Calculated properties

At the PET-MAD-S 1.6 (machine-learned potential) level, Cd2RaP2 (I4/mmm) (remark: without LO-TO splitting) shows a highest Γ-point phonon frequency of 264 cm⁻¹.

At the r2SCAN meta-GGA level, AgPt2Se3 (P-3m1) shows a mean atomic volume of 20.9 Å³ per atom.

At the PET-OMat-S (machine-learned potential) level, a (11-20) slab of Al3NiCoRh (P3m1) (4.1 Å thick) shows a surface energy per unit area of 1.76 J m-2.

At the r2SCAN meta-GGA level, a (10-10) slab of Pd3Ta (P6_3/mmc) (14.2 Å thick) shows a surface energy per unit area of 1.81 J m-2.

At the r2SCAN meta-GGA level, the (11-20) surface of Sc2HfIr2 (P-3m1) (8.9 Å film) shows a surface energy per unit area of 1.81 J m-2.

At the r2SCAN meta-GGA level, a (10-10) slab of Zn2Cu3Mg (P6_3/mmc) (7.2 Å thick) shows a N(E) within ~0.2 eV of E_F of 0.273 states/eV per atom.

At the HLE16 level, a (001) slab of ZrSrO3 (C2/c) (5.5 Å thick) shows an IP of 7.24 eV.

According to DFT-LDA, a S atom occupying a P lattice site (next to 1 Al and 3 Ga) in Al3Ga2N3P2 (R3m) (substituted fraction x = 1/8) has a N(E) within ~0.4 eV of E_F of 0.095 states/eV per atom.

According to optB88-vdW, a Zn atom occupying a Ge lattice site (next to 4 Ge, 1 Nb, 5 Si and 4 Ti) in NbTi3Ge5Si3 (P2) (substituted fraction x = 1/15) (remark: doubtful: it includes the strain energy of another functional's geometry) has a substitution energy E_sub of 0.06 eV.

At the r2SCAN+SOC level, Pd substituting for Au (site 2 of 2) in ScRhAu2 (I-4m2) (1 in 16) shows a N(E) within ~0.4 eV of E_F of 0.481 states/eV per atom.

According to rSCAN, Al2PBi (I-42d) has a directionally averaged hole effective mass (harmonic mean) of 0.250 mₑ.

At the vdW-DF2 level, the (10-11) surface of GaSiO3 (P-31m) (10.1 Å film) shows an IP of 7.13 eV.

According to HSE06 hybrid DFT, the (110) surface of Nb3Ru4Al (P4/mmm) (10.8 Å film) has a N(E) within ~0.2 eV of E_F of 0.377 states/eV per atom.

According to N12, a (100) slab of AlLuSi (Cmcm) (7.9 Å thick) has a computed electronic band gap of 0.00 eV.

At the HSEsol level, a (110) slab of K4CsH5 (C2/m) (11.5 Å thick) shows a computed electronic band gap of 3.10 eV.

According to BEEF-vdW, In substituting for Ge in Sr2Cu3Ga4Ge (P-4m2) (1 in 4) (remark: doubtful: it includes the strain energy of another functional's geometry) has a substitution energy E_sub of 0.15 eV.

According to HISS, a two-dimensional structure of TiS2I2 has a CBM depth below vacuum of 4.58 eV.

According to HSE06 hybrid DFT, a (100) slab of InAg2BaSe4 (I-42m) (7.2 Å thick) has a workfunction of 6.13 eV.

At the HSE06 hybrid DFT level, a (11-20) slab of Bi2PtSe (R-3m) (5.9 Å thick) shows a N(E) within ~0.2 eV of E_F of 0.410 states/eV per atom.

As measured, Mg2GeO4 (spinel, Fd-3m) has an optical gap of 5.1 eV (film, spectroscopic ellipsometry). At the r2SCAN50 level, a Se atom occupying an O lattice site in Mg2GeO4 (Fd-3m) (substituted fraction x = 1/32) shows a computed widest gap in the density of states around E_F of 6.710 eV and a computed HOMO-LUMO gap of 6.710 eV.

According to r2SCAN meta-GGA, a neutral Cu-on-Al antisite (site 3 of 3) in Al5Cu (P-3m1) (Cu-rich environment, 24 atoms per supercell) has an E_form of -0.09 eV.

At the rVV10 level, a (010) slab of ZrBa2Li2S5 (C2/m) (6.0 Å thick) shows a CBM depth below vacuum of 4.07 eV.

At the HSE06 hybrid DFT level, Li4Si2SeS5 (Cm) shows a computed electronic band gap of 3.95 eV.

At the r2SCAN meta-GGA level, a neutral Te vacancy (site 1 of 3) in Hg6SSe2Te3 (P1) (36-atom cell, from the pure elements) (remark: doubtful: it includes the strain energy of another functional's geometry) shows an E_form of 1.19 eV.

At the r2SCAN+SOC level, a (001) slab of SnRuLa (C2/m) (19.9 Å thick) shows a workfunction of 2.77 eV.

At the DFT-LDA level, a neutral Mg-on-In antisite (next to 1 Al, 4 In and 7 Mg) in Mg5In6Al (Immm) (36-atom cell) shows a N(E) within ~0.4 eV of E_F of 0.397 states/eV per atom.

According to DFT-LDA, a (100) film of HfGeTe (about 10 Å thick) has a N(E) within ~0.2 eV of E_F of 0.332 states/eV per atom.

According to HSE12, an Al atom occupying a Pt lattice site (site 5 of 5) in CuPt14Ta (P4/mmm) (3.57% Al substitution) has a N(E) within ~0.4 eV of E_F of 0.555 states/eV per atom.

At the MS0 level, an Al atom occupying a C lattice site in CuC2N3 (Cmcm) (substituted fraction x = 1/12) (remark: doubtful: it includes the strain energy of another functional's geometry) shows a substitution energy E_sub of -0.69 eV.

According to GGA-PBEsol, a (11-20) slab of Ga3InAsSb3 (R3m) (4.3 Å thick) has a surface energy per unit area of 0.40 J m-2.

According to GGA-PBEsol, a (010) slab of RuSeTe (P2_1/c) (12.3 Å thick) has a CBM depth below vacuum of 4.67 eV.

According to GGA-PBEsol, a (10-10) slab of Al3IrHf3Si2 (P-62m) (5.7 Å thick) has a N(E) within ~0.2 eV of E_F of 0.415 states/eV per atom.